1. Ca2RhIn3 (space group No. 194), V(Ca)^{×} center, 36-atom simulation cell, with respect to the elemental phases: DFT (r2SCAN) formation energy 2.20 eV
2. MgHf2Pd9 (space group No. 123), Pd(Hf)^{×} center, 24-atom simulation cell, with respect to the elemental phases: hybrid DFT (HSE06) (remark: doubtful: it includes the strain energy of another functional's geometry) formation energy 4.30 eV